Calculations on V9C2N4 (space group P-3c1) with r2SCAN yield a magnetization M of 0.00 Bohr magnetons per atom.
With PBEsol, we obtain for epsilon-FeSi-type NiSi a magnetization M of 0.00 Bohr magnetons per atom.
With r2SCAN, we obtain for YNi2Al3 (space group P6/mmm) a magnetization M of 0.00 Bohr magnetons per atom.
Calculations on YNb4S8 (space group P63/mmc) with r2SCAN (remark: the magnetic order is undecided) yield a magnetization M of 0.04 Bohr magnetons per atom.
With r2SCAN, we obtain for CaHfN2 (space group P43212) a magnetization M of 0.00 Bohr magnetons per atom.
With r2SCAN, we obtain for Li24CoNb7O28 (space group P1) a magnetization M of 0.00 Bohr magnetons per atom.
With r2SCAN, we obtain for ZnGeTeO6 (space group P42nm) a magnetization M of 0.00 Bohr magnetons per atom.
With r2SCAN, we obtain for Cu3GeS4 (space group Pmn21) a magnetization M of 0.00 Bohr magnetons per atom.
With r2SCAN, we obtain for Sr2OI2 (space group Ibam) a magnetization M of 0.00 Bohr magnetons per atom.
Calculations on Sc5Se2 (space group C2/c) with r2SCAN yield a magnetization M of 0.00 Bohr magnetons per atom.
Calculations on Ba2As2O7 (space group P-1) with r2SCAN yield a magnetization M of 0.00 Bohr magnetons per atom.
With HSE06, we obtain for CdAlSbTe (space group Pmn21) a magnetization M of 0.00 Bohr magnetons per atom.